Calculated properties

Cd incorporated on the Zn sublattice in Ag9GaZn2 (space group P4/mmm, #123) (1 of 4 replaced) was studied in HISS, where its density of electronic states g(E) within roughly 0.4 eV on either side of the Fermi level equals 0.240 states/eV per atom. Within mBEEF, CaFePRuSi (space group Imm2, #44) is found to have a density of electronic states g(E) within roughly 0.4 eV on either side of the Fermi level of 0.584 states/eV per atom. Within r2SCAN, Pb incorporated on the Zr sublattice (site 1 of 4) in HfMoN6Zr4 (space group P3m1, #156) (1 of 16 replaced) is found to have a density of electronic states g(E) within roughly 0.4 eV on either side of the Fermi level of 0.353 states/eV per atom. Within PBEsol, C incorporated on the N sublattice (site 1 of 3) in Al2In2N3P (space group Pm, #6) (1 of 12 replaced) is found to have a density of electronic states g(E) within roughly 0.4 eV on either side of the Fermi level of 0.128 states/eV per atom. A neutral Sn-on-Pt antisite in PtPdSn4 (space group P4/mmm) (24-atom cell) was studied in rev-vdW-DF2, where its density of electronic states g(E) within roughly 0.4 eV on either side of the Fermi level equals 0.425 states/eV per atom. Within SCAN, a neutral Pd-on-Te antisite defect in Pd7Te (space group Fm-3m, #225) (supercell of 32 atoms) is found to have a density of electronic states g(E) within roughly 0.4 eV on either side of the Fermi level of 1.347 states/eV per atom. A neutral Zn-on-Fe antisite (site 2 of 3) in Fe3ZnAl4 (space group P4/mmm) (32-atom cell) was studied in PBEsol, where its density of electronic states g(E) within roughly 0.4 eV on either side of the Fermi level equals 0.613 states/eV per atom, its spin polarisation near the Fermi level equals -3.58 %, its total spin magnetic moment of the cell equals 0.968 μ_B and its max. atomic spin moment m_s equals 0.727 μ_B. Within r2SCAN, the neutral O interstitial in Ga2MoNb2 (space group P4/mbm, #127) (supercell of 30 atoms) is found to have a density of electronic states g(E) within roughly 0.4 eV on either side of the Fermi level of 0.416 states/eV per atom. Ti substituting for Zr in Hf4ZrCu (space group P4/mmm) (1 in 4) was studied in PBEsol, where its density of electronic states g(E) within roughly 0.4 eV on either side of the Fermi level equals 1.058 states/eV per atom. GaIn9Mg2 (space group P4/mmm, #123) was studied in HSE06, where its density of electronic states g(E) within roughly 0.4 eV on either side of the Fermi level equals 0.414 states/eV per atom. Within r2SCAN+SOC, Hf incorporated on the Al sublattice (6-fold site) in δ-Al3Pd2 (1 of 27 replaced) is found to have a density of electronic states g(E) within roughly 0.4 eV on either side of the Fermi level of 0.228 states/eV per atom. Ta incorporated on the Cr sublattice in C15 Cr2Nb (1 of 16 replaced) was studied in vdW-DF-cx, where its density of electronic states g(E) within roughly 0.4 eV on either side of the Fermi level equals 1.064 states/eV per atom. A neutral Zn vacancy (next to 1 Ti and 10 Zn) in TiZn6 (space group R-3m) (28-atom cell) was studied in PBEsol, where its density of electronic states g(E) within roughly 0.4 eV on either side of the Fermi level equals 0.436 states/eV per atom. Within HSE06, Co8Mo3Sc (space group P-1, #2) (intermediate pair) is found to have a density of electronic states g(E) within roughly 0.4 eV on either side of the Fermi level of 0.569 states/eV per atom. Within LDA, Si3Zr5 (space group Fmmm, #69) is found to have a density of electronic states g(E) within roughly 0.4 eV on either side of the Fermi level of 0.960 states/eV per atom. Hf incorporated on the Nb sublattice in MoNb2Zn (space group P4/mmm, #123) (1 of 16 replaced) was studied in HSE06, where its density of electronic states g(E) within roughly 0.4 eV on either side of the Fermi level equals 0.407 states/eV per atom. A neutral Ga interstitial in GaIn2Mg6 (space group P-62m, #189) (supercell of 27 atoms) was studied in vdW-DF-cx, where its density of electronic states g(E) within roughly 0.4 eV on either side of the Fermi level equals 0.327 states/eV per atom. Within LDA, Ga3In3S8 (space group Imm2, #44) is found to have a density of electronic states g(E) within roughly 0.4 eV on either side of the Fermi level of 0.280 states/eV per atom. Within BLYP, Au substituting for Zn in La13Zn2 (space group P-1) (1 in 4) is found to have a density of electronic states g(E) within roughly 0.4 eV on either side of the Fermi level of 1.467 states/eV per atom. Zn incorporated on the Au sublattice in δ-AuSn (space group P6_3/mmc, #194) (1 of 16 replaced) was studied in HSE06, where its density of electronic states g(E) within roughly 0.4 eV on either side of the Fermi level equals 0.290 states/eV per atom. Within SOGGA, a neutral Cu vacancy defect (next to 4 Cu, 3 Ga, 3 Sc and 1 Zr) in Cu4Ga2ScZr (space group P-6m2, #187) (supercell of 32 atoms) is found to have a density of electronic states g(E) within roughly 0.4 eV on either side of the Fermi level of 0.498 states/eV per atom. Cr3Rh20V (space group Fmm2, #42) was studied in r2SCAN, where its density of electronic states g(E) within roughly 0.4 eV on either side of the Fermi level equals 1.123 states/eV per atom and its excess enthalpy over a mechanical mixture of P-62m CrRh5 and P-62m VRh5 equals -1.523 meV/atom. BaMoWO6 (space group P312) was studied in PBEsol, where its density of electronic states g(E) within roughly 0.4 eV on either side of the Fermi level equals 0.386 states/eV per atom, its spin polarisation near the Fermi level equals 78.53 % and its max. atomic spin moment m_s equals 1.402 μ_B. Au incorporated on the Cu sublattice in CuRhSi2Zr (space group I-4m2, #119) (1 of 5 replaced) was studied in r2SCAN+D3(BJ)-ATM+SOC, where its density of electronic states g(E) within roughly 0.4 eV on either side of the Fermi level equals 0.444 states/eV per atom.